The (001) surface of Pd3AuSn [C2/c] (4.6 Å film) was studied in DFT (PBEsol), where its density of states within about 0.2 eV of the Fermi energy equals 0.420 states/eV per atom.
Ba2IrPdIn4 [Amm2] was studied in SCAN+rVV10, where its density of states within about 0.2 eV of the Fermi energy equals 0.440 states/eV per atom.
The (10-11) surface of bismuth (Bi) [P6_3/mmc] (7.7 Å film) was studied in GAM (remark: doubtful), where its density of states within about 0.2 eV of the Fermi energy equals 0.944 states/eV per atom.
Within hybrid DFT (HSE06), a thin (110)-oriented layer of Ba4Mg5Y (about 12 Å thick (on the ordered crystal's own axes)) is found to have a density of states within about 0.2 eV of the Fermi energy of 0.922 states/eV per atom.
The (110) surface of NbRu2RhAl2 [P4mm] (4.3 Å film) was studied in r2SCAN+SOC, where its density of states within about 0.2 eV of the Fermi energy equals 0.817 states/eV per atom.
The (100) surface of La4Pd2Ag5 [P2/m] (22.1 Å film) was studied in DFT (PBEsol), where its density of states within about 0.2 eV of the Fermi energy equals 0.721 states/eV per atom.
The (11-20) surface of FeCo7 [P-6m2] (3.7 Å film) was studied in DFT (r2SCAN) (remark: doubtful: the cells may differ in a second way, such as a distortion that only some of them made, so their differences needn't come from the stated change), where its density of states within about 0.2 eV of the Fermi energy equals 0.833 states/eV per atom.
The (010) surface of BaPd2Al5 [Immm] (18.3 Å film) was studied in HISS, where its density of states within about 0.2 eV of the Fermi energy equals 0.300 states/eV per atom.
Within HSE12, the (100) surface of TiRh5Zn2 [I4/mmm] (7.8 Å film) is found to have a density of states within about 0.2 eV of the Fermi energy of 0.415 states/eV per atom.
Zr6GeBi2 [P-62m] was studied in DFT (PBEsol), where its density of states within about 0.2 eV of the Fermi energy equals 0.511 states/eV per atom, its Hill-averaged shear modulus GH equals 54.33 GPa, its polycrystalline Young's modulus (Hill) equals 141.0 GPa, its second-order elastic constant C11 equals 188.9 GPa, its second-order elastic constant C12 equals 93.50 GPa and its second-order elastic constant C13 equals 77.15 GPa.
Within DFT-LDA, the (100) surface of USiSe [I4/mmm] (7.7 Å film) is found to have a density of states within about 0.2 eV of the Fermi energy of 2.162 states/eV per atom, a spin polarization near the Fermi level of 76.11 % and a largest atomic spin magnetic moment of 1.866 Bohr magnetons.
Fe3Co3Ni [I4mm] was studied in DFT (r2SCAN), where its density of states within about 0.2 eV of the Fermi energy equals 0.667 states/eV per atom, its spin polarization near the Fermi level equals -58.91 % and its largest atomic spin magnetic moment equals 2.912 Bohr magnetons.
Within DFT (r2SCAN), the (11-20) surface of Hf2PdNi3Al2 [P3m1] (4.1 Å film) is found to have a density of states within about 0.2 eV of the Fermi energy of 0.723 states/eV per atom.
The (100) surface of La2ScTe2S2 [I4/mmm] (11.9 Å film) was studied in r2SCAN+D3(BJ)-ATM (remark: doubtful), where its density of states within about 0.2 eV of the Fermi energy equals 0.463 states/eV per atom.
A nanosheet of Sb2CrS6 [C2/m] (2 layers) was studied in rVV10, where its density of states within about 0.2 eV of the Fermi energy equals 0.365 states/eV per atom, its spin polarization near the Fermi level equals -40.11 % and its largest atomic spin magnetic moment equals 2.443 Bohr magnetons.
Within DFT (r2SCAN), InAl3N2As2 [P3m1] is found to have a density of states within about 0.2 eV of the Fermi energy of 0.065 states/eV per atom.